Calculated properties

With DFT (r2SCAN), we obtain for intermetallic HfAuGa (No. 216) a mean atomic volume of 20 Å³/atom. Calculations on Cs<sub>2</sub>Ag<sub>3</sub>ZrF<sub>12</sub> (cesium silver zirconium fluoride) (No. 5) with hybrid DFT (HSE06) yield a theoretical direct band gap of 2.73 eV. Calculations on intermetallic PaNiAg<sub>4</sub> (No. 63) with DFT (r2SCAN) yield a mean atomic volume of 18 Å³/atom. Calculations on Ga<sub>2</sub>HfTaN<sub>5</sub> (gallium hafnium tantalum nitride) (No. 29) with DFT (r2SCAN) yield a mean atomic volume of 12 Å³/atom.